Computed values

polar orthorhombic (Pca21) HfO2, (111) film, ε_biax = 0%, homogeneous ferroelectric switching, layer-swapping path (polar to spacer, spacer to polar) / DFT (LDA) (remark: not checked against measurements) / ferroelectric polarization Ps along c, half of the total reversal 2P_s 56.8 μC cm⁻²
wurtzite AlN with Zn on 18.8% of the cation sites and compensating vacancies on 6.25% of the N sites, stress-free, one quasi-random Al39Zn9N45 cell, uniform polarization reversal through the layered hexagonal structure / DFT-r2SCAN / ferroelectric polarization Ps along c, half of the total reversal 2P_s 116.5 μC cm⁻²
wurtzite-structure AlN with 27.1% of its cation sites occupied by Sc, ε = 0% (biaxial), (0001) film, Al35Sc13N48 SQS supercell, collective wurtzite-to-wurtzite inversion via the layered-hexagonal geometry / DFT-PBEsol / ferroelectric polarization Ps along c, half of the total reversal 2P_s 114.7 μC cm⁻²
wurtzite-structure AlN with 50% of its cation sites occupied by Sc, ε = -2% (biaxial), (0001) film, Al24Sc24N48 SQS supercell, collective wurtzite-to-wurtzite inversion via the layered-hexagonal geometry / DFT-r2SCAN / ferroelectric polarization Ps along c, half of the total reversal 2P_s 105.4 μC cm⁻²
wurtzite AlN with Sc on 25% of the cation sites, (0001) film at 0% biaxial strain, one quasi-random Al36Sc12N48 cell, uniform polarization reversal through the layered hexagonal structure / DFT (LDA) / ferroelectric polarization Ps along c, half of the total reversal 2P_s 116.6 μC cm⁻²
wurtzite-structure AlN with 4.17% of its cation sites occupied by B, fully relaxed, one Al46B2N48 SQS, uniform switching through the layered hexagonal (P6_3/mmc) structure / DFT (LDA) / ferroelectric polarization Ps along c, half of the total reversal 2P_s 138.2 μC cm⁻²
wurtzite-structure ZnO with 16.7% of its cation sites occupied by Mg, ε = +2% (biaxial), (0001) film, Zn40Mg8O48 SQS supercell, collective wurtzite-to-wurtzite inversion via the layered-hexagonal geometry / r²SCAN+rVV10 / ferroelectric polarization Ps along c, half of the total reversal 2P_s 75.0 μC cm⁻² / mean distance moved by the anions relative to the cations 1.084 Å / average effective charge carried by an anion during switching -2.05 e
wurtzite-structure Al0.75Sc0.25N with 8.33% of its cation sites occupied by Ga, ε = -3% (biaxial), (0001) film, Al32Sc12Ga4N48 SQS supercell, collective wurtzite-to-wurtzite inversion via the layered-hexagonal geometry / r²SCAN+rVV10 / ferroelectric polarization Ps along c, half of the total reversal 2P_s 135.0 μC cm⁻² / mean distance moved by the anions relative to the cations 1.272 Å / average effective charge carried by an anion during switching -2.90 e
wurtzite GaN with compensating vacancies on 2.08% of the cation sites and compensating vacancies on 2.08% of the N sites, stress-free, Ga47N47 cell, uniform polarization reversal through the layered hexagonal structure / DFT-r2SCAN / ferroelectric polarization Ps along c, half of the total reversal 2P_s 128.2 μC cm⁻²
wurtzite-structure AlN with 8.33% of its cation sites occupied by Sc, ε = -3% (biaxial), (0001) film, Al44Sc4N48 SQS supercell, collective wurtzite-to-wurtzite inversion via the layered-hexagonal geometry / r²SCAN+rVV10 / ferroelectric polarization Ps along c, half of the total reversal 2P_s 144.9 μC cm⁻² / mean distance moved by the anions relative to the cations 1.276 Å / average effective charge carried by an anion during switching -2.90 e
wurtzite Al0.75Sc0.25N with Gd on 2.08% of the cation sites, stress-free, one quasi-random Al35Sc12GdN48 cell, uniform polarization reversal through the layered hexagonal structure / DFT-r2SCAN / ferroelectric polarization Ps along c, half of the total reversal 2P_s 116.5 μC cm⁻²
wurtzite-structure ZnO with 66.7% of its cation sites occupied by Mg, ε = -3% (biaxial), (0001) film, Mg32Zn16O48 SQS supercell, collective wurtzite-to-wurtzite inversion via the layered-hexagonal geometry / DFT (LDA) / ferroelectric polarization Ps along c, half of the total reversal 2P_s 94.3 μC cm⁻²
wurtzite-structure ZnO with 33.3% of its cation sites occupied by Mg, ε = -3% (biaxial), (0001) film, Zn32Mg16O48 SQS supercell, collective wurtzite-to-wurtzite inversion via the layered-hexagonal geometry / DFT-PBEsol / ferroelectric polarization Ps along c, half of the total reversal 2P_s 95.7 μC cm⁻²
wurtzite AlN with Y on 16.7% of the cation sites, (0001) film at +3% biaxial strain, one quasi-random Al40Y8N48 cell, uniform polarization reversal through the layered hexagonal structure / DFT-r2SCAN / ferroelectric polarization Ps along c, half of the total reversal 2P_s 104.9 μC cm⁻²
wurtzite-structure GaN with 33.3% of its cation sites occupied by Sc, fully relaxed, one Ga32Sc16N48 SQS, uniform switching through the layered hexagonal (P6_3/mmc) structure / DFT-r2SCAN / ferroelectric polarization Ps along c, half of the total reversal 2P_s 116.6 μC cm⁻²
wurtzite-structure Al0.67Sc0.33N with 16.7% of its cation sites occupied by Ga, ε = +2% (biaxial), (0001) film, Al24Sc16Ga8N48 SQS supercell, collective wurtzite-to-wurtzite inversion via the layered-hexagonal geometry / DFT (LDA) / ferroelectric polarization Ps along c, half of the total reversal 2P_s 96.2 μC cm⁻²
wurtzite-structure ZnO with 50% of its cation sites occupied by Mg, ε = -3% (biaxial), (0001) film, Zn24Mg24O48 SQS supercell, collective wurtzite-to-wurtzite inversion via the layered-hexagonal geometry / r²SCAN+rVV10 / ferroelectric polarization Ps along c, half of the total reversal 2P_s 94.3 μC cm⁻² / mean distance moved by the anions relative to the cations 1.376 Å / average effective charge carried by an anion during switching -1.95 e
wurtzite AlN with Gd on 16.7% of the cation sites, (0001) film at +2% biaxial strain, one quasi-random Al40Gd8N48 cell, uniform polarization reversal through the layered hexagonal structure / DFT (LDA) / ferroelectric polarization Ps along c, half of the total reversal 2P_s 111.2 μC cm⁻²
wurtzite-structure AlN with 16.7% of its cation sites occupied by B, ε = +3% (biaxial), (0001) film, Al40B8N48 SQS supercell, collective wurtzite-to-wurtzite inversion via the layered-hexagonal geometry / DFT-r2SCAN / ferroelectric polarization Ps along c, half of the total reversal 2P_s 132.3 μC cm⁻²
wurtzite-structure Al0.75Sc0.25N with 8.33% of its cation sites occupied by Ga, fully relaxed, one Al32Sc12Ga4N48 SQS, uniform switching through the layered hexagonal (P6_3/mmc) structure / DFT-r2SCAN / ferroelectric polarization Ps along c, half of the total reversal 2P_s 118.4 μC cm⁻²
wurtzite Al0.75Sc0.25N with Ga on 16.7% of the cation sites, (0001) film at +3% biaxial strain, one quasi-random Al28Sc12Ga8N48 cell, uniform polarization reversal through the layered hexagonal structure / DFT-r2SCAN / ferroelectric polarization Ps along c, half of the total reversal 2P_s 101.8 μC cm⁻²
wurtzite-structure AlN with 41.7% of its cation sites occupied by Sc, ε = -2% (biaxial), (0001) film, Al28Sc20N48 SQS supercell, collective wurtzite-to-wurtzite inversion via the layered-hexagonal geometry / DFT-r2SCAN / ferroelectric polarization Ps along c, half of the total reversal 2P_s 118.2 μC cm⁻²
wurtzite-structure Al0.75Sc0.25N with 16.7% of its cation sites occupied by Y, ε = -1% (biaxial), (0001) film, Al28Sc12Y8N48 SQS supercell, collective wurtzite-to-wurtzite inversion via the layered-hexagonal geometry / DFT (LDA) / ferroelectric polarization Ps along c, half of the total reversal 2P_s 105.1 μC cm⁻²
wurtzite GaN with Y on 8.33% of the cation sites, (0001) film at -1% biaxial strain, one quasi-random Ga44Y4N48 cell, uniform polarization reversal through the layered hexagonal structure / DFT-PBEsol / ferroelectric polarization Ps along c, half of the total reversal 2P_s 131.4 μC cm⁻²